Computed values

compound  symmetry  case  functional  distance from the V atom to its nearest neighbour, P (charge +1) [Å]  displacement of the V atom from the lattice site (charge +1) [Å]  distance from the V atom to its nearest neighbour, P (charge 0) [Å]  displacement of the V atom from the lattice site (charge 0) [Å]  distance from the V atom to its nearest neighbour, P (charge -1) [Å]  displacement of the V atom from the lattice site (charge -1) [Å]
ordered In0.25Al0.75P  P-43m  vanadium substitutional on In, atomically ordered alloy  DFT (r2SCAN)  2.35  0.02  2.40  0.01  2.43  0.10